[GGA-PBE] Ga3AsSb2 (P3m1), neutral As vacancy, under +3% of biaxial strain in the (0001) plane ({111} on the underlying cubic axes), 24-atom cell (remark: doubtful): electronic density of states near the Fermi level (within about 0.4 eV) = 0.159 states/eV per atom
[GGA-PBEsol] CoAl (R-3m, #166): electronic density of states near the Fermi level (within about 0.4 eV) = 0.912 states/eV per atom, spin polarization around the Fermi energy = -27.44 %, largest atomic spin magnetic moment = 0.614 μB
[GGA-PBE] TaNb2V3N6 (Amm2, #38): electronic density of states near the Fermi level (within about 0.4 eV) = 0.308 states/eV per atom
[DFT-LDA] PtSSe (P3m1, #156), N at the S position (site 4 of 4), 25% N-doped: electronic density of states near the Fermi level (within about 0.4 eV) = 0.271 states/eV per atom
[r2SCAN meta-GGA] TiNbB4 (P6/mmm, #191), Cl at the B position, 1 out of 16: electronic density of states near the Fermi level (within about 0.4 eV) = 0.289 states/eV per atom
[RPBE+D3] ordered Sn0.5Si0.125Ge0.375 (P3m1, #156), In at the Sn position (next to 3 Ge and 1 Sn), with 25% indium and +3% equibiaxial strain parallel to (0001) in the ordered crystal's frame: electronic density of states near the Fermi level (within about 0.4 eV) = 0.300 states/eV per atom
[GFN1-xTB (tight binding)] NbSSe (P3m1, #156): electronic density of states near the Fermi level (within about 0.4 eV) = 1.042 states/eV per atom
[PBE+rVV10L] TiTaSi4 (P21/m): electronic density of states near the Fermi level (within about 0.4 eV) = 0.415 states/eV per atom
[rSCAN] Ga2Al2N3As (Pm, #6), C at the N position (site 2 of 3), 16.7% C-doped: electronic density of states near the Fermi level (within about 0.4 eV) = 0.033 states/eV per atom
[GGA-PBE] ordered Si0.5Ge2.5C (P-42m, #111): electronic density of states near the Fermi level (within about 0.4 eV) = 0.114 states/eV per atom, Voigt–Reuss–Hill shear modulus = 66.98 GPa, Hill-averaged Young's modulus = 163.4 GPa, energy relative to the composition-weighted average of Si3Ge5 and Ge5C3 in their P-43m forms = 111.1 meV/atom, ν_VRH = 0.220, Vickers hardness H_V from an empirical formula = 10.11 GPa
[GGA-PBE] ordered Ta0.5Nb0.5N (Imm2, #44), C at the N position (next to 4 Nb and 2 Ta), 1 out of 16 (remark: doubtful): electronic density of states near the Fermi level (within about 0.4 eV) = 0.168 states/eV per atom
[GGA-PBE] TaWMo (Cmmm, #65): electronic density of states near the Fermi level (within about 0.4 eV) = 0.506 states/eV per atom
[GGA-PBEsol] Co3NiB2 (Cmmm), neutral Ni-on-Co antisite (site 3 of 3), 36-atom cell: electronic density of states near the Fermi level (within about 0.4 eV) = 0.977 states/eV per atom, spin polarization around the Fermi energy = -37.28 %, net spin magnetization integrated over the cell = 14.49 μB, largest atomic spin magnetic moment = 1.042 μB
[r2SCAN+SOC] Ti4NbRu5 (P4/m), Ta substituting for Ti, 1 in 12: electronic density of states near the Fermi level (within about 0.4 eV) = 0.434 states/eV per atom
[r2SCAN meta-GGA] CuMg (Pm-3m), Au substituting for Mg, 1 in 16: electronic density of states near the Fermi level (within about 0.4 eV) = 0.273 states/eV per atom
[GGA-PBEsol] Hf2ZrNbO8 (Amm2), neutral O vacancy (site 2 of 6), 24-atom cell (remark: doubtful): electronic density of states near the Fermi level (within about 0.4 eV) = 0.213 states/eV per atom